- non-crystalline Ga2O3, Ga atom (neighbours O at 1.85, 1.87 and 1.91 Å; nearest metal Ga at 2.93 Å; 1.68 Å from the defect) with the most spin in its sphere at an O vacancy (charge +1; the missing O was bonded to 3 Ga; nearest metals Ga at 1.7 Å, Ga at 2.1 Å, Ga at 2.4 Å, Ga at 2.6 Å and Ga at 3.3 Å): LAK on r²SCAN geometries (remark: not checked against measurements; a learned potential made the glass; the isotropic part lacks core polarization; this form is never the stable one in HSE06) Ga-69 isotropic HFCC 3001 MHz, smallest-magnitude principal component of the ⁶⁹Ga HFC tensor 2916 MHz, intermediate-magnitude principal component of the gallium-69 hyperfine interaction 2919 MHz, ⁶⁹Ga hyperfine tensor eigenvalue of greatest magnitude 3167 MHz